Computed values

PBE gives InGaNAs [Pmc2₁, #26] (remark: doubtful: it includes the strain energy of another functional's geometry) an In₂NAs–Ga₂NAs mixing energy (Pmc21 endmembers as reference) of 63.09 meV atom⁻¹.